Calculations on tetragonal Pt$_{12}$PdIn$_3$ (space group P4/mmm, no. 123) with r²SCAN+D3(BJ) yield an electronic density of states near the Fermi level (within about 0.4 eV) of 0.789 states/eV per atom.